DFT results

Q: What does r2SCAN give for As substituting for In in AlInP₂ (space group P-4m2)?
A: The on-site magnetic moment of As in the -1 charge state, integrated over the PAW sphere is 0.23 μB.